| Formula | Symmetry | Functional | Volume per atom [Å^3/atom] |
|---|---|---|---|
| Ba3TaNbO8 | R3m | MACE-MPA-0 (machine-learned potential) | 18.4 |
| Mn5Fe3N2 | I4/mmm, no. 139 | HSE06 | 12.6 |